Simulation summary

* PtY2Te (R-3m): HISS calculated band-gap energy 0.00 eV
* Cr4Ta4TiHf3 (P2/m): SevenNet-0 (machine-learned potential) incompressibility 173 GPa